First-principles data

formula  space group  system  method  mean atomic volume [Å³/atom]
LaV2Sb3O14  R-3m  no spin  r2SCAN+U  13
Ir2Sb3O6  P21/c  no spin  r2SCAN+rVV10  13
MgTi14O25  P1  -  r2SCAN+U  12
Ge2WSe7  Pc  -  r²SCAN  30
LiBe4H4(BH4)5  I-4  -  r²SCAN  10
BaCo3N2  P-3m1  -  GGA-PBEsol  16
ordered CrAs0.5P0.5  Pmmn  -  r²SCAN  16
MgSc3GeN5  P-1  -  r²SCAN  11
MoNiIrSi2  Pnma  -  r²SCAN  13
BaPd6TiSe2S6  R-3  -  r²SCAN  19
MgSb2SiTe6  P-1  -  r2SCAN+rVV10  31
Au2VSb  Pmma  -  r2SCAN+rVV10  19
Ni2MoSe5  P2/c  -  r2SCAN+rVV10  19
NiPdF4  P21  -  r2SCAN+U  12
Zr4TaWTc4C5  P4mm  -  r²SCAN  13
Mo7C2  Pmma  no spin  r²SCAN  13